DFT results

kesterite Ag2ZnSiS4
functional: PBEsol
formation energy from the elements: -0.5 eV per atom

Ag2HfSeTe2 [Cmc2_1]
functional: HSE06
theoretical smallest valence-to-conduction band gap at the same k-point: 0.766 eV
reciprocal of the direction-averaged inverse hole effective mass: 0.239 m₀

ScInGa2N4 [P3m1]
functional: CAM-B3LYP
theoretical smallest valence-to-conduction band gap at the same k-point: 5.192 eV

Mg2ZnCdS4 [I-4]
functional: PBEsol
vL (polycrystal): 5.243 km/s
polycrystalline shear wave velocity: 2.500 km/s
Debye temperature from elastic constants: 297.9 K

Rb2AgTlI4 [P2/m]
functional: r2SCAN+rVV10+SOC
theoretical band-gap energy: 2.7 eV

Ti4HfRu [P4/mmm]
functional: PBEsol
resistivity–mean free path product in the basal plane: 7.386 10⁻¹⁶ Ω m²
(ρλ)_c: 19.91 10⁻¹⁶ Ω m²
Poisson's ratio (Voigt–Reuss–Hill average): 0.302
vL (polycrystal): 5.300 km/s
polycrystalline shear wave velocity: 2.824 km/s
Debye temperature from elastic constants: 368.3 K

P2O2Te [I4/mmm]
functional: HSE06
formation energy from the elements: 0.0 eV per atom

Ge2Sn2S3Se [Cm]
functional: N12
remark: doubtful
reciprocal of the direction-averaged inverse hole effective mass: 0.270 m₀